Calculated properties

Q: What does r2SCAN give for O-site vacancy in a low-density amorphous InGaZnO4 model (5.24 g/cm³) (168-atom sample no. 6, Fermi level at the conduction band minimum, against ½O2) (remark: a learned potential made the glass; not checked against measurements; corrected for the glass's own relaxation)?
A: The formation energy of the energetically most favourable site, charge +2 is 2.65 eV.